HSE06 on r²SCAN geometries run on amorphous In-Ga oxide (In:Ga = 1:5), O atom (bonded to 3 Ga; 2.95 Å from the defect) at an O vacancy holding two H (charge 0; as two H on metals; the missing O was bonded to 3 Ga; nearest metals Ga at 2.0 Å, Ga at 2.0 Å, Ga at 2.5 Å, Ga at 3.2 Å and Ga at 3.6 Å) (remark: such values missed their lab check; a learned potential made the glass) finished: ¹⁷O quadrupole coupling constant (C_Q) = 4.77 MHz